DFT-HSE06 run on Cs2YbBrCl3 in Cmme finished: ρ = 3.938 g/cc, mean nearest-neighbor separation = 2.928 Å, a-axis length = 7.770 Å, unit-cell parameter b = 17.31 Å, cell length c = 7.840 Å
DFT-r2SCAN run on YZr8 in P6/mmm finished: ρ = 6.306 g/cc, mean nearest-neighbor separation = 2.941 Å, a-axis length = 8.807 Å, cell length c = 3.209 Å, average Y-site bond length (14 nearest neighbors) = 3.375 Å
DFT-r2SCAN run on V6MnCo in Amm2 finished: ρ = 7.117 g/cc, mean nearest-neighbor separation = 2.505 Å, a-axis length = 5.803 Å, unit-cell parameter b = 5.805 Å, cell length c = 17.43 Å
HSE06+D3 run on C16H12N8O2 in P-1 finished: ρ = 1.547 g/cc, mean nearest-neighbor separation = 1.165 Å, a-axis length = 5.323 Å, unit-cell parameter b = 7.729 Å, cell length c = 9.328 Å, average O-site bond length (2 nearest neighbors) = 1.358 Å
DFT-r2SCAN run on Ti3AlN in Pm-3m, uniaxial strain ε = +3.6% along [001] finished: ρ = 4.373 g/cc, mean nearest-neighbor separation = 2.216 Å, shortest N–neighbor distance in the first coordination shell = 2.027 Å, maximum first-shell N–neighbour separation r_max = 2.132 Å, mean lateral strain ε_lat = -1.526 %
DFT-r2SCAN run on InAlBAs3 in Pm, Pm site ordering, fraction of unlike pairs = 56% finished: ρ = 4.907 g/cc, mean nearest-neighbor separation = 2.267 Å
DFT-PBEsol run on LiCaLuF6 in P3 finished: ρ = 5.586 g/cc, mean nearest-neighbor separation = 2.168 Å, a-axis length = 5.706 Å, cell length c = 3.542 Å, average Li-site bond length (6 nearest neighbors) = 2.148 Å
DFT-r2SCAN run on Ta2Se5 in Cmmm finished: ρ = 6.322 g/cc, mean nearest-neighbor separation = 2.502 Å, a-axis length = 5.136 Å, unit-cell parameter b = 15.55 Å, cell length c = 4.977 Å, mean first-shell distance ⟨R⟩ for the Se site = 2.541 Å
DFT-r2SCAN run on VMoSi3C5 in P3m1 finished: ρ = 4.385 g/cc, mean nearest-neighbor separation = 1.904 Å, a-axis length = 3.097 Å, cell length c = 13.28 Å, average V-site bond length (4 nearest neighbors) = 1.939 Å
DFT-r2SCAN run on NbMnRhAl in F-43m finished: ρ = 8.266 g/cc, mean nearest-neighbor separation = 2.627 Å, a-axis length = 6.066 Å, average Rh-site bond length (8 nearest neighbors) = 2.627 Å
DFT-r2SCAN run on NbSe (niobium monoselenide) in P4/nmm finished: ρ = 7.074 g/cc, mean nearest-neighbor separation = 2.680 Å, a-axis length = 3.463 Å, cell length c = 6.728 Å, average Se-site bond length (4 nearest neighbors) = 2.680 Å
DFT-HSE06 run on Ag2GeS2Te in Cmc21 finished: ρ = 5.216 g/cc, mean nearest-neighbor separation = 2.383 Å, a-axis length = 12.09 Å, unit-cell parameter b = 7.290 Å, cell length c = 6.937 Å, average Ge-site bond length (2 nearest neighbors) = 2.190 Å